Sb on the Se site (Sb_Se) in Cd3SeTe2 in Cm, no. 8 (1 out of 5) was studied in revPBE+D3 (remark: doubtful), where its total magnetic moment per cell equals 0.238 μ_B and its largest local spin magnetic moment μ_spin equals 0.078 μ_B.
Within DFT-LDA, a neutral Ni vacancy in CoNiSi4 in P4/mmm (24-atom cell, from the pure elements) (remark: doubtful: it includes the strain energy of another functional's geometry) is found to have a formation energy of 2.73 eV.
Within r2SCAN meta-GGA, ordered Sn0.25Si0.75 in P3m1, no. 156 is found to have a crystal density of 3.589 g/cm^3, an average distance from each atom to its closest neighbor of 2.434 Å, a cell length a of 4.034 Å, a c lattice constant of 13.32 Å and a mean nearest-neighbour (NN) distance of silicon for a coordination number of 4 of 2.462 Å.
Within DFT-LDA, N on the O site (N_O) (next to 2 Ta) in TaNbO5 in Pmn2_1, no. 31 (doped with 5% nitrogen) is found to have a total magnetic moment per cell of 0.999 μ_B and a largest local spin magnetic moment μ_spin of 0.498 μ_B.
A (0001) slab of alpha-quartz SiO2 (11.0 Å thick) was studied in HSE06@PBE, where its calculated band gap equals 5.54 eV. Experiment gives bulk SiO2 (quartz, P3121) a band gap of 9.0 eV (approximate).
Within DFT (PBE), the (100) surface of HfWO4 in P21 (14.9 Å film) is found to have an average distance from each atom to its closest neighbor of 2.036 Å, a distance between the top and bottom atomic planes of the slab of 14.09 Å and a minimum atomic pair distance r_min of 1.903 Å.
Within DFT (PBE), ZrNbO4 in P-4m2, no. 115 (remark: doubtful) is found to have a mean density of states in a window of roughly ±0.4 eV centred on EF of 0.500 states/eV per atom.
Ag on the Mg site (Ag_Mg) in MgCr2O4 in I4_1/amd, no. 141 (1 out of 4) was studied in r2SCAN meta-GGA (remark: doubtful), where its total magnetic moment per cell equals 0.000 μ_B and its largest local spin magnetic moment μ_spin equals 2.809 μ_B.
A (10-10) slab of Sc2In in P6_3/mmc, no. 194 (4.3 Å thick) was studied in DFT (PBEsol), where its average distance from each atom to its closest neighbor equals 2.915 Å, its distance between the top and bottom atomic planes of the slab equals 3.081 Å and its minimum atomic pair distance r_min equals 2.825 Å.
Within r2SCAN meta-GGA, the (110) surface of B2 CoFe in Pm-3m (10.0 Å film) is found to have a mean density of states in a window of roughly ±0.2 eV centred on EF of 0.415 states/eV per atom, a spin polarisation of the electronic states near the Fermi level of -33.33 % and a largest local spin magnetic moment μ_spin of 3.132 μ_B.
Within r2SCAN meta-GGA, a (010) slab of ScTaO4 in C2/c, no. 15 (10.8 Å thick) is found to have a conduction band minimum below the vacuum level of 2.66 eV.
Within r2SCAN meta-GGA, Al on the Zn site (Al_Zn) (site 3 of 3) in CdZn5 in P-6m2, no. 187 (1 out of 20) is found to have a mean density of states in a window of roughly ±0.4 eV centred on EF of 0.265 states/eV per atom.